DFT results

We ran r2SCAN on InSn₂S₄ (space group #65) and found that its shear modulus G is 27 GPa and its modulus of elasticity is 69 GPa.
When Ti₂Bi (space group #139) is calculated with PBEsol, the shear modulus G is 21 GPa and the modulus of elasticity is 58 GPa.